Relaxed structures from a DFT study of a neutral Y atom on Ga's site in clean GaN(0001)-2×2 with Ga adatoms

They can include metastable forms and reference structures, such as a clean host or a free molecule. Learned potentials proposed many of the starting structures, and made any amorphous part.

A slab (B3F9Ga62H9N60Y), relaxed in r2SCAN+rVV10 with the first 45 atoms held:
144
Lattice="11.0051 0 0 -5.5026 9.5307 0 0 0 27.5" pbc="T T F"
F 0.544 0.077 6
F 2.546 1.078 6
F 7.915 2.021 6
F 6.047 3.254 6
F 8.049 4.255 6
F 2.412 5.198 6
F 0.545 6.431 6
F 2.546 7.432 6
F -3.091 8.375 6
B 1.834 0 6.457
B 7.337 3.177 6.457
B 1.834 6.354 6.457
H 7.337 0 6.987
H -0.917 1.588 6.987
H 4.586 1.588 6.987
H 1.834 3.177 6.987
H -0.917 4.765 6.987
H 4.585 4.765 6.987
H -3.668 6.354 6.987
H -0.917 7.942 6.987
H 4.585 7.942 6.987
N 1.834 0 7.997
N 7.337 0 7.997
N -0.917 1.588 7.997
N 4.586 1.588 7.997
N 1.834 3.177 7.997
N 7.337 3.177 7.997
N -0.917 4.765 7.997
N 4.585 4.765 7.997
N -3.668 6.354 7.997
N 1.834 6.354 7.997
N -0.917 7.942 7.997
N 4.585 7.942 7.997
Ga 3.668 0 8.635
Ga 9.171 0 8.635
Ga 0.917 1.588 8.635
Ga 6.42 1.588 8.635
Ga -1.834 3.177 8.635
Ga 3.668 3.177 8.635
Ga 0.917 4.765 8.635
Ga 6.42 4.765 8.635
Ga -1.834 6.354 8.635
Ga 3.668 6.354 8.635
Ga -4.585 7.942 8.635
Ga 0.917 7.942 8.635
N 3.675 0 10.578
N 9.17 0.001 10.571
N 0.914 1.594 10.576
N 6.417 1.583 10.578
N -1.829 3.176 10.579
N 3.668 3.177 10.57
N 0.915 4.759 10.579
N 6.416 4.771 10.576
N -1.834 6.355 10.571
N 3.675 6.353 10.579
N 0.913 7.948 10.576
N 6.418 7.937 10.579
Ga 1.834 0.003 11.214
Ga -0.914 1.59 11.229
Ga 4.586 1.587 11.229
Ga 1.833 3.174 11.231
Ga 7.334 3.178 11.214
Ga -0.916 4.764 11.227
Ga 4.588 4.766 11.231
Ga 1.833 6.356 11.212
Ga 7.334 6.351 11.229
Ga -0.914 7.945 11.231
Ga 4.586 7.941 11.227
Ga 1.83 9.529 11.231
N 1.834 0.006 13.163
N -0.912 1.587 13.17
N 4.585 1.59 13.166
N 1.835 3.171 13.172
N 7.332 3.18 13.164
N -0.918 4.767 13.167
N 4.59 4.762 13.172
N 7.335 6.349 13.169
N 1.831 6.359 13.161
N -0.913 7.944 13.172
N 4.585 7.944 13.167
N 1.831 9.528 13.172
Ga 3.668 0.003 13.814
Ga 9.169 0.002 13.808
Ga 0.918 1.587 13.835
Ga 6.417 1.59 13.813
Ga 3.67 3.174 13.818
Ga 9.167 3.175 13.803
Ga 0.921 4.766 13.803
Ga 6.42 4.764 13.835
Ga -1.835 6.357 13.808
Ga 3.666 6.351 13.803
Ga -4.582 7.945 13.803
Ga 0.918 7.941 13.834
N 3.67 0.004 15.75
N 9.167 0.004 15.742
N 6.416 1.589 15.75
N 9.167 3.173 15.74
N 0.922 4.765 15.74
N 3.666 6.349 15.74
N -1.836 6.359 15.742
N -4.58 7.944 15.74
N 0.916 1.588 15.8
N 3.67 3.174 15.753
N 6.42 4.767 15.8
N 0.918 7.941 15.8
Ga 7.349 0.029 16.409
Ga 4.585 1.588 16.445
Ga 10.055 1.589 16.404
Ga 7.35 3.148 16.41
Ga 1.852 3.203 16.409
Ga -0.917 4.765 16.385
Ga 4.554 4.763 16.409
Ga 1.85 6.326 16.404
Ga -3.653 6.383 16.405
Ga -0.949 7.946 16.409
Ga 4.586 7.942 16.385
Ga -3.65 9.505 16.41
N 4.585 1.588 18.331
N -0.917 4.765 18.262
N 4.586 7.942 18.262
N 7.35 0.024 18.374
N 10.053 1.589 18.378
N 1.848 3.2 18.374
N 7.35 3.153 18.375
N 4.558 4.765 18.374
N 1.852 6.323 18.379
N -3.651 6.385 18.379
N -0.944 7.943 18.374
N -3.655 9.507 18.375
Ga 0.914 1.589 18.671
Ga 6.421 4.768 18.671
Ga 0.919 7.94 18.67
Ga -1.831 3.198 19.121
Ga 0.897 4.758 19.122
Ga -1.817 6.341 19.121
Ga 3.685 6.367 19.121
Ga 6.4 7.95 19.122
Ga 3.672 9.51 19.12
Ga 3.679 0.019 19.193
Ga 6.398 1.589 19.193
Ga 3.679 3.158 19.192
Ga -0.918 4.765 20.775
Ga 4.584 7.943 20.775
Y 4.585 1.589 21.364

A slab (B3F9Ga62H9N60Y), relaxed in r2SCAN+rVV10 with the first 45 atoms held:
144
Lattice="11.0051 0 0 -5.5026 9.5307 0 0 0 27.5" pbc="T T F"
F 0.544 0.077 6
F 2.546 1.078 6
F 7.915 2.021 6
F 6.047 3.254 6
F 8.049 4.255 6
F 2.412 5.198 6
F 0.545 6.431 6
F 2.546 7.432 6
F -3.091 8.375 6
B 1.834 0 6.457
B 7.337 3.177 6.457
B 1.834 6.354 6.457
H 7.337 0 6.987
H -0.917 1.588 6.987
H 4.586 1.588 6.987
H 1.834 3.177 6.987
H -0.917 4.765 6.987
H 4.585 4.765 6.987
H -3.668 6.354 6.987
H -0.917 7.942 6.987
H 4.585 7.942 6.987
N 1.834 0 7.997
N 7.337 0 7.997
N -0.917 1.588 7.997
N 4.586 1.588 7.997
N 1.834 3.177 7.997
N 7.337 3.177 7.997
N -0.917 4.765 7.997
N 4.585 4.765 7.997
N -3.668 6.354 7.997
N 1.834 6.354 7.997
N -0.917 7.942 7.997
N 4.585 7.942 7.997
Ga 3.668 0 8.635
Ga 9.171 0 8.635
Ga 0.917 1.588 8.635
Ga 6.42 1.588 8.635
Ga -1.834 3.177 8.635
Ga 3.668 3.177 8.635
Ga 0.917 4.765 8.635
Ga 6.42 4.765 8.635
Ga -1.834 6.354 8.635
Ga 3.668 6.354 8.635
Ga -4.585 7.942 8.635
Ga 0.917 7.942 8.635
N 3.675 0.002 10.578
N 9.171 0.001 10.571
N 0.915 1.595 10.577
N 6.415 1.584 10.578
N -1.83 3.176 10.578
N 3.668 3.178 10.572
N 0.916 4.757 10.579
N 6.415 4.77 10.577
N -1.835 6.354 10.571
N 3.676 6.351 10.579
N 0.914 7.948 10.575
N 6.419 7.938 10.578
Ga 1.835 0.003 11.215
Ga 7.332 0.001 11.227
Ga -0.912 1.591 11.228
Ga 4.585 1.589 11.232
Ga 1.834 3.174 11.236
Ga 7.334 3.178 11.215
Ga -0.915 4.763 11.225
Ga 4.588 4.764 11.236
Ga 1.834 6.354 11.209
Ga 7.332 6.35 11.228
Ga -0.916 7.947 11.227
Ga 4.587 7.94 11.225
N 1.836 0.006 13.164
N 7.332 0.001 13.167
N -0.91 1.59 13.168
N 4.582 1.594 13.172
N 1.836 3.17 13.181
N 7.331 3.179 13.164
N -0.917 4.763 13.164
N 4.59 4.76 13.181
N 7.332 6.348 13.168
N 1.833 6.355 13.155
N -0.916 7.947 13.167
N 4.587 7.941 13.164
Ga 3.669 0.006 13.819
Ga 9.17 0.001 13.795
Ga 0.918 1.583 13.838
Ga 6.414 1.591 13.819
Ga 3.669 3.176 13.836
Ga 9.165 3.175 13.803
Ga 0.92 4.767 13.806
Ga 6.424 4.762 13.838
Ga -1.835 6.355 13.795
Ga 3.665 6.352 13.806
Ga -4.58 7.947 13.803
Ga 0.919 7.94 13.817
N 9.17 0.001 15.723
N 9.16 3.171 15.742
N 0.919 4.769 15.744
N -1.834 6.355 15.723
N 3.664 6.355 15.744
N -4.575 7.949 15.742
N 3.675 0.009 15.758
N 0.913 1.578 15.806
N 6.409 1.587 15.758
N 3.665 3.182 15.78
N 6.431 4.764 15.807
N 0.919 7.939 15.769
Ga 7.351 0.013 16.387
Ga 10.045 1.583 16.393
Ga 7.346 3.136 16.426
Ga 1.832 3.201 16.414
Ga -0.924 4.766 16.378
Ga 4.566 4.779 16.414
Ga 1.841 6.342 16.41
Ga -3.642 6.389 16.393
Ga -0.935 7.936 16.387
Ga 4.589 7.948 16.378
Ga -3.638 9.502 16.426
Ga 4.583 1.592 16.471
N 7.364 0.009 18.33
N -0.954 4.769 18.258
N -0.939 7.923 18.33
N 4.601 7.977 18.258
N 4.57 1.616 18.367
N 10.016 1.578 18.366
N 7.335 3.133 18.41
N 1.72 3.191 18.365
N 4.63 4.871 18.365
N 1.839 6.346 18.379
N -3.623 6.411 18.365
N -3.629 9.51 18.41
Ga 0.862 1.551 18.664
Ga 6.48 4.794 18.663
Ga 0.901 7.97 18.763
Ga -1.832 3.187 19.127
Ga 0.832 4.799 19.112
Ga -1.808 6.356 19.113
Ga 3.682 6.445 19.112
Ga 6.41 7.946 19.127
Ga 3.654 9.51 19.112
Ga 6.4 1.512 19.193
Ga -1.758 9.509 19.194
Y 3.608 3.282 19.5
Ga -0.972 4.769 20.795
Ga 4.61 7.993 20.795
Ga 4.797 1.221 21.099

A slab (B3F9Ga62H9N60Y), relaxed in r2SCAN+rVV10 with the first 45 atoms held:
144
Lattice="11.0051 0 0 -5.5026 9.5307 0 0 0 27.5" pbc="T T F"
F 0.544 0.077 6
F 2.546 1.078 6
F 7.915 2.021 6
F 6.047 3.254 6
F 8.049 4.255 6
F 2.412 5.198 6
F 0.545 6.431 6
F 2.546 7.432 6
F -3.091 8.375 6
B 1.834 0 6.457
B 7.337 3.177 6.457
B 1.834 6.354 6.457
H 7.337 0 6.987
H -0.917 1.588 6.987
H 4.586 1.588 6.987
H 1.834 3.177 6.987
H -0.917 4.765 6.987
H 4.585 4.765 6.987
H -3.668 6.354 6.987
H -0.917 7.942 6.987
H 4.585 7.942 6.987
N 1.834 0 7.997
N 7.337 0 7.997
N -0.917 1.588 7.997
N 4.586 1.588 7.997
N 1.834 3.177 7.997
N 7.337 3.177 7.997
N -0.917 4.765 7.997
N 4.585 4.765 7.997
N -3.668 6.354 7.997
N 1.834 6.354 7.997
N -0.917 7.942 7.997
N 4.585 7.942 7.997
Ga 3.668 0 8.635
Ga 9.171 0 8.635
Ga 0.917 1.588 8.635
Ga 6.42 1.588 8.635
Ga -1.834 3.177 8.635
Ga 3.668 3.177 8.635
Ga 0.917 4.765 8.635
Ga 6.42 4.765 8.635
Ga -1.834 6.354 8.635
Ga 3.668 6.354 8.635
Ga -4.585 7.942 8.635
Ga 0.917 7.942 8.635
N 3.675 0 10.578
N 9.17 0 10.57
N 0.914 1.594 10.573
N 6.417 1.583 10.58
N -1.829 3.177 10.578
N 3.669 3.178 10.57
N 0.914 4.76 10.578
N 6.416 4.771 10.576
N -1.835 6.354 10.572
N 3.675 6.354 10.58
N 0.914 7.948 10.576
N 6.417 7.936 10.578
Ga 1.833 0.002 11.211
Ga -0.914 1.59 11.227
Ga 4.585 1.587 11.23
Ga 1.831 3.175 11.227
Ga 7.336 3.18 11.214
Ga -0.916 4.763 11.23
Ga 4.589 4.766 11.231
Ga 1.832 6.356 11.214
Ga 7.333 6.352 11.231
Ga -0.914 7.944 11.231
Ga 4.587 7.942 11.23
Ga 1.832 9.528 11.231
N 1.832 0.005 13.155
N -0.913 1.587 13.164
N 4.582 1.59 13.171
N 1.833 3.172 13.164
N 7.334 3.182 13.164
N -0.916 4.764 13.171
N 4.591 4.764 13.173
N 7.335 6.349 13.173
N 1.831 6.359 13.164
N -0.912 7.942 13.173
N 4.586 7.946 13.171
N 1.833 9.525 13.173
Ga 9.172 0.008 13.814
Ga 0.918 1.587 13.832
Ga 6.421 1.59 13.802
Ga 3.661 3.18 13.814
Ga 9.17 3.169 13.809
Ga 0.924 4.762 13.809
Ga 6.42 4.764 13.836
Ga -1.834 6.354 13.807
Ga 3.666 6.354 13.802
Ga -4.579 7.949 13.809
Ga 0.918 7.941 13.835
Ga -1.843 9.528 13.809
N 9.171 0.013 15.748
N 6.422 1.589 15.742
N 3.657 3.184 15.748
N 9.17 3.164 15.745
N 0.928 4.759 15.745
N -1.836 6.356 15.745
N 3.667 6.352 15.742
N -4.574 7.949 15.745
N -1.846 9.524 15.745
N 0.917 1.588 15.774
N 6.42 4.765 15.808
N 0.917 7.942 15.808
Ga 1.831 0.006 16.449
Ga 7.354 0.031 16.405
Ga -0.91 1.589 16.449
Ga 4.577 1.588 16.367
Ga 7.355 3.147 16.405
Ga 1.83 3.171 16.449
Ga -0.913 4.758 16.367
Ga 4.55 4.766 16.404
Ga 1.851 6.323 16.405
Ga -3.652 6.385 16.405
Ga -0.952 7.943 16.405
Ga 4.59 7.95 16.367
N 4.576 1.588 18.248
N -0.912 4.757 18.248
N 4.59 7.95 18.248
N 7.326 0.03 18.389
N 10.032 1.589 18.368
N 7.326 3.147 18.389
N 1.862 3.226 18.368
N 4.565 4.79 18.389
N 1.866 6.349 18.389
N -3.637 6.359 18.39
N -0.937 7.918 18.389
N -3.641 9.482 18.369
Ga 6.42 4.765 18.696
Ga 0.917 7.943 18.696
Ga 6.357 1.589 19.131
Ga 3.674 3.18 19.072
Ga 9.165 3.18 19.074
Ga 0.917 4.772 19.074
Ga -1.803 6.3 19.129
Ga 3.7 6.408 19.13
Ga 6.42 7.936 19.074
Ga -1.829 9.527 19.074
Ga 3.663 9.528 19.073
Y 0.917 1.589 19.573
Ga 4.501 1.589 20.761
Ga -0.876 4.693 20.761
Ga 4.627 8.015 20.761

A slab (B3F9Ga62H9N60Y), relaxed in r2SCAN+rVV10 with the first 45 atoms held:
144
Lattice="11.0051 0 0 -5.5026 9.5307 0 0 0 27.5" pbc="T T F"
F 0.544 0.077 6
F 2.546 1.078 6
F 7.915 2.021 6
F 6.047 3.254 6
F 8.049 4.255 6
F 2.412 5.198 6
F 0.545 6.431 6
F 2.546 7.432 6
F -3.091 8.375 6
B 1.834 0 6.457
B 7.337 3.177 6.457
B 1.834 6.354 6.457
H 7.337 0 6.987
H -0.917 1.588 6.987
H 4.586 1.588 6.987
H 1.834 3.177 6.987
H -0.917 4.765 6.987
H 4.585 4.765 6.987
H -3.668 6.354 6.987
H -0.917 7.942 6.987
H 4.585 7.942 6.987
N 1.834 0 7.997
N 7.337 0 7.997
N -0.917 1.588 7.997
N 4.586 1.588 7.997
N 1.834 3.177 7.997
N 7.337 3.177 7.997
N -0.917 4.765 7.997
N 4.585 4.765 7.997
N -3.668 6.354 7.997
N 1.834 6.354 7.997
N -0.917 7.942 7.997
N 4.585 7.942 7.997
Ga 3.668 0 8.635
Ga 9.171 0 8.635
Ga 0.917 1.588 8.635
Ga 6.42 1.588 8.635
Ga -1.834 3.177 8.635
Ga 3.668 3.177 8.635
Ga 0.917 4.765 8.635
Ga 6.42 4.765 8.635
Ga -1.834 6.354 8.635
Ga 3.668 6.354 8.635
Ga -4.585 7.942 8.635
Ga 0.917 7.942 8.635
N 3.676 0.003 10.589
N 9.173 0.002 10.568
N 0.91 1.594 10.571
N 6.413 1.583 10.589
N -1.825 3.176 10.576
N 3.67 3.174 10.58
N 0.914 4.763 10.576
N 6.418 4.774 10.571
N -1.837 6.353 10.568
N 3.672 6.355 10.576
N 0.915 7.945 10.571
N 6.417 7.934 10.576
Ga 1.825 0.002 11.207
Ga -0.914 1.59 11.233
Ga 1.824 3.175 11.223
Ga 7.339 3.186 11.206
Ga -0.916 4.764 11.227
Ga 4.592 4.773 11.223
Ga 1.833 6.356 11.217
Ga 7.334 6.352 11.233
Ga -0.911 7.937 11.223
Ga 4.586 7.941 11.227
Ga 1.835 9.522 11.223
Ga 4.586 1.587 11.262
N 1.81 0.002 13.149
N 7.347 3.199 13.149
N -0.912 1.588 13.175
N 4.585 1.59 13.241
N 1.811 3.175 13.158
N -0.918 4.767 13.163
N 4.598 4.784 13.158
N 7.335 6.349 13.175
N 1.831 6.359 13.167
N -0.904 7.922 13.158
N 4.585 7.944 13.163
N 1.846 9.509 13.158
Ga 0.919 1.587 13.842
Ga 6.482 1.59 13.788
Ga -1.828 3.179 13.812
Ga 3.637 3.23 13.793
Ga 0.912 4.773 13.811
Ga 6.42 4.763 13.842
Ga -1.837 6.346 13.816
Ga 3.664 6.362 13.812
Ga 0.917 7.942 13.841
Ga 6.415 7.938 13.812
Ga -1.867 9.477 13.788
Ga 3.676 9.529 13.816
N 6.664 1.589 15.691
N -1.788 3.183 15.748
N 3.547 3.388 15.695
N 0.889 4.804 15.748
N 3.649 6.397 15.748
N 6.391 7.905 15.748
N -1.958 9.319 15.691
N 0.935 1.589 15.817
N 6.411 4.75 15.818
N -1.853 6.311 15.75
N 0.908 7.958 15.818
N 3.715 9.526 15.75
Ga 7.42 0.009 16.43
Y 4.586 1.587 16.376
Ga 10.071 1.589 16.419
Ga 7.42 3.169 16.43
Ga 1.799 3.254 16.43
Ga -0.917 4.765 16.412
Ga 4.536 4.834 16.43
Ga 1.843 6.339 16.419
Ga -3.66 6.369 16.419
Ga -0.967 7.875 16.43
Ga 4.585 7.942 16.412
Ga -3.703 9.454 16.431
N -0.917 4.766 18.283
N 4.585 7.943 18.283
N 7.354 0.028 18.412
N 10.061 1.589 18.394
N 7.354 3.15 18.413
N 1.849 3.206 18.413
N 4.553 4.767 18.413
N 1.848 6.331 18.394
N -3.655 6.378 18.394
N -0.95 7.942 18.412
N -3.653 9.503 18.413
N 4.586 1.589 18.481
Ga 0.918 1.589 18.714
Ga 6.419 4.765 18.714
Ga 0.916 7.944 18.714
Ga 6.43 1.589 19.245
Ga -1.813 3.198 19.162
Ga 3.663 3.187 19.243
Ga 0.888 4.774 19.163
Ga -1.827 6.326 19.161
Ga 3.676 6.383 19.162
Ga 6.391 7.935 19.162
Ga -1.839 9.523 19.247
Ga 3.69 9.511 19.161
Ga -0.918 4.766 20.818
Ga 4.585 7.943 20.818
Ga 4.586 1.591 20.907

A slab (B3F9Ga62H9N60Y), relaxed in r2SCAN+rVV10 with the first 45 atoms held:
144
Lattice="11.0051 0 0 -5.5026 9.5307 0 0 0 27.5" pbc="T T F"
F 0.544 0.077 6
F 2.546 1.078 6
F 7.915 2.021 6
F 6.047 3.254 6
F 8.049 4.255 6
F 2.412 5.198 6
F 0.545 6.431 6
F 2.546 7.432 6
F -3.091 8.375 6
B 1.834 0 6.457
B 7.337 3.177 6.457
B 1.834 6.354 6.457
H 7.337 0 6.987
H -0.917 1.588 6.987
H 4.586 1.588 6.987
H 1.834 3.177 6.987
H -0.917 4.765 6.987
H 4.585 4.765 6.987
H -3.668 6.354 6.987
H -0.917 7.942 6.987
H 4.585 7.942 6.987
N 1.834 0 7.997
N 7.337 0 7.997
N -0.917 1.588 7.997
N 4.586 1.588 7.997
N 1.834 3.177 7.997
N 7.337 3.177 7.997
N -0.917 4.765 7.997
N 4.585 4.765 7.997
N -3.668 6.354 7.997
N 1.834 6.354 7.997
N -0.917 7.942 7.997
N 4.585 7.942 7.997
Ga 3.668 0 8.635
Ga 9.171 0 8.635
Ga 0.917 1.588 8.635
Ga 6.42 1.588 8.635
Ga -1.834 3.177 8.635
Ga 3.668 3.177 8.635
Ga 0.917 4.765 8.635
Ga 6.42 4.765 8.635
Ga -1.834 6.354 8.635
Ga 3.668 6.354 8.635
Ga -4.585 7.942 8.635
Ga 0.917 7.942 8.635
N 9.171 0 10.571
N 0.915 1.596 10.58
N 6.42 1.583 10.578
N -1.829 3.175 10.576
N 3.667 3.177 10.575
N 0.915 4.758 10.583
N 6.42 4.77 10.574
N -1.836 6.356 10.57
N 3.676 6.356 10.575
N 6.416 7.936 10.579
N 0.911 7.95 10.574
N -1.829 9.528 10.576
Ga 1.834 0.001 11.213
Ga -0.915 1.59 11.23
Ga 4.589 1.582 11.223
Ga 1.831 3.174 11.246
Ga 7.336 3.178 11.216
Ga -0.922 4.764 11.223
Ga 4.591 4.77 11.222
Ga 1.835 6.36 11.206
Ga 7.333 6.352 11.23
Ga -0.915 7.944 11.233
Ga 4.587 7.942 11.231
Ga 1.833 9.528 11.23
N 1.836 6.371 13.149
N 1.833 -0.001 13.16
N 4.592 1.575 13.158
N 10.087 1.586 13.168
N 1.834 3.174 13.201
N 7.335 3.179 13.168
N -0.934 4.766 13.158
N 4.599 4.775 13.158
N 7.333 6.35 13.17
N -0.915 7.941 13.177
N 4.585 7.943 13.173
N 1.835 9.525 13.171
Ga 3.661 0 13.816
Ga 9.17 0.001 13.816
Ga 0.908 1.569 13.841
Ga 6.425 1.586 13.809
Ga 3.699 3.177 13.795
Ga 9.172 3.172 13.816
Ga 0.902 4.794 13.789
Ga 6.424 4.763 13.832
Ga 3.664 6.349 13.804
Ga -1.84 6.356 13.814
Ga -4.583 7.943 13.811
Ga 0.916 7.944 13.831
N 6.459 1.575 15.748
N 3.842 3.175 15.694
N 0.828 4.916 15.69
N 6.412 7.921 15.749
N 3.652 0.004 15.761
N 0.854 1.478 15.783
N -1.823 3.165 15.761
N 6.454 4.768 15.801
N 3.657 6.334 15.751
N -1.866 6.381 15.751
N 0.902 7.973 15.801
N 3.654 9.514 15.752
Ga 7.357 0.017 16.416
Ga 4.635 1.573 16.401
Ga 10.045 1.553 16.44
Ga 7.363 3.144 16.411
Ga -0.955 4.8 16.4
Ga 4.609 4.77 16.405
Ga -3.665 6.38 16.416
Ga 1.826 6.376 16.405
Ga -0.958 7.949 16.411
Ga 4.579 7.931 16.39
Ga -3.678 9.475 16.441
Y 1.869 3.241 16.639
N 4.542 1.586 18.287
N -0.896 4.726 18.286
N 4.57 7.913 18.266
N 10.046 1.56 18.424
N 7.342 3.128 18.387
N 4.524 4.722 18.405
N 1.828 6.278 18.404
N 7.322 6.35 18.38
N -0.961 7.922 18.387
N -3.671 9.479 18.425
N 1.839 9.516 18.38
Ga 6.398 4.733 18.712
Ga 0.901 7.907 18.713
N 1.804 3.124 18.904
Ga 0.87 1.505 18.957
Ga 3.676 0.009 19.141
Ga 6.403 1.553 19.132
Ga -1.829 3.188 19.141
Ga -1.856 6.32 19.131
Ga 3.667 6.351 19.135
Ga 6.374 7.902 19.147
Ga 3.657 9.471 19.146
Ga 3.724 3.124 19.349
Ga 0.844 4.787 19.35
Ga 4.698 1.472 20.846
Ga -1.073 4.804 20.846
Ga 4.569 7.914 20.802

A slab (B3F9Ga62H9N60Y), relaxed in r2SCAN+rVV10 with the first 45 atoms held:
144
Lattice="11.0051 0 0 -5.5026 9.5307 0 0 0 27.5" pbc="T T F"
F 0.544 0.077 6
F 2.546 1.078 6
F 7.915 2.021 6
F 6.047 3.254 6
F 8.049 4.255 6
F 2.412 5.198 6
F 0.545 6.431 6
F 2.546 7.432 6
F -3.091 8.375 6
B 1.834 0 6.457
B 7.337 3.177 6.457
B 1.834 6.354 6.457
H 7.337 0 6.987
H -0.917 1.588 6.987
H 4.586 1.588 6.987
H 1.834 3.177 6.987
H -0.917 4.765 6.987
H 4.585 4.765 6.987
H -3.668 6.354 6.987
H -0.917 7.942 6.987
H 4.585 7.942 6.987
N 1.834 0 7.997
N 7.337 0 7.997
N -0.917 1.588 7.997
N 4.586 1.588 7.997
N 1.834 3.177 7.997
N 7.337 3.177 7.997
N -0.917 4.765 7.997
N 4.585 4.765 7.997
N -3.668 6.354 7.997
N 1.834 6.354 7.997
N -0.917 7.942 7.997
N 4.585 7.942 7.997
Ga 3.668 0 8.635
Ga 9.171 0 8.635
Ga 0.917 1.588 8.635
Ga 6.42 1.588 8.635
Ga -1.834 3.177 8.635
Ga 3.668 3.177 8.635
Ga 0.917 4.765 8.635
Ga 6.42 4.765 8.635
Ga -1.834 6.354 8.635
Ga 3.668 6.354 8.635
Ga -4.585 7.942 8.635
Ga 0.917 7.942 8.635
N 9.171 0.001 10.57
N 0.9 1.578 10.566
N 6.438 1.579 10.569
N -1.828 3.177 10.584
N 3.668 3.177 10.616
N 0.901 4.776 10.57
N 6.437 4.775 10.566
N -1.834 6.354 10.57
N 3.667 6.373 10.57
N 0.914 7.948 10.581
N 6.417 7.937 10.584
N -1.835 9.51 10.569
Ga 1.833 0.003 11.222
Ga 4.614 1.54 11.203
Ga 10.081 1.587 11.239
Ga 1.777 3.175 11.205
Ga 7.335 3.18 11.221
Ga -0.926 4.767 11.238
Ga 4.616 4.814 11.205
Ga -3.664 6.359 11.239
Ga 1.833 6.356 11.223
Ga -0.911 7.933 11.239
Ga 4.589 7.951 11.238
Ga 1.839 9.521 11.239
N 4.7 1.39 13.107
N 1.603 3.172 13.111
N 4.705 4.963 13.111
N 1.839 0.02 13.179
N 10.046 1.579 13.182
N 7.317 3.183 13.179
N -0.963 4.775 13.18
N 1.84 6.344 13.18
N -3.64 6.385 13.182
N -0.896 7.897 13.182
N 4.6 7.987 13.18
N 1.863 9.49 13.182
Ga 9.169 0.002 13.84
Ga 6.468 1.543 13.822
Y 3.668 3.178 13.8
Ga 9.154 3.176 13.824
Ga 0.858 4.782 13.824
Ga -1.836 6.356 13.84
Ga 3.684 6.414 13.824
Ga -4.576 7.956 13.824
Ga -1.819 9.467 13.822
Ga 0.854 1.573 13.851
Ga 6.464 4.812 13.851
Ga 0.924 7.93 13.853
N 9.167 0.008 15.777
N 0.914 1.594 15.829
N 6.422 1.587 15.768
N 9.162 3.174 15.766
N 0.919 4.764 15.772
N 6.417 4.771 15.829
N -1.839 6.361 15.777
N 3.669 6.351 15.772
N -4.579 7.948 15.766
N 0.918 7.94 15.827
N -1.834 9.528 15.768
N 3.661 3.19 15.98
Ga 7.352 0.024 16.446
Ga 10.054 1.593 16.445
Ga 7.346 3.154 16.441
Ga -0.924 4.766 16.423
Ga 1.85 6.326 16.441
Ga -3.655 6.385 16.446
Ga -0.945 7.941 16.445
Ga 4.588 7.948 16.423
Ga -3.653 9.511 16.441
Ga 4.595 1.572 16.476
Ga 1.823 3.207 16.51
Ga 4.565 4.79 16.509
N 4.599 1.566 18.339
N -0.917 4.763 18.293
N 4.587 7.941 18.293
N 7.353 0.02 18.418
N 10.056 1.589 18.414
N 7.35 3.147 18.418
N 1.853 6.322 18.419
N -3.652 6.382 18.415
N -0.942 7.938 18.417
N -3.649 9.504 18.418
N 1.83 3.195 18.481
N 4.572 4.778 18.481
Ga 0.921 7.936 18.734
Ga 0.909 1.574 18.765
Ga 6.436 4.766 18.764
Ga 3.683 0.007 19.197
Ga 6.407 1.58 19.197
Ga 3.687 3.145 19.189
Ga -1.82 3.2 19.166
Ga 0.881 4.774 19.197
Ga -1.822 6.332 19.168
Ga 3.679 6.389 19.197
Ga 6.393 7.942 19.167
Ga 3.682 9.509 19.167
Ga -0.941 4.772 20.831
Ga 4.591 7.966 20.831
Ga 4.592 1.576 20.852
